Computed values

## wurtzite BeO (P63mc), Sr on Be's site
HSE results
distance from the Sr atom to its nearest neighbour, O (charge +1): 2.12 Å
displacement of the Sr atom from the lattice site (charge +1): 0.11 Å
distance from the Sr atom to its nearest neighbour, O (charge 0): 2.14 Å
displacement of the Sr atom from the lattice site (charge 0): 0.05 Å
distance from the Sr atom to its nearest neighbour, O (charge -2): 2.15 Å
displacement of the Sr atom from the lattice site (charge -2): 0.07 Å